Q: What does DFT (r2SCAN) give for the recoil ejection of Br from the surface of clean Si(100)-p(2×2) buckled-dimer surface after addition of 6.8 Br atoms per nm² (outermost Br atom with 1 Br-Si bond to the surface, recoil along the outward surface normal, 1.18 nm² cell, 0 K) (remark: Bader's method divides the host's own bonds unreliably)?
A: The mean Bader charge of the Si bonded to it (before the kick) is 0.59 e.

Q: What does RPBE//rev-vdW-DF2 give for atomic Cu adsorbed on Al-terminated θ-CuAl2(001) precovered with 2.7 Al per nm² (1.46 nm² cell) (remark: the same calculation in rev-vdW-DF2 missed its lab check on clean surfaces; the surface itself rearranges)?
A: The change in adsorption energy from the clean surface (positive if weaker) is -0.64 eV.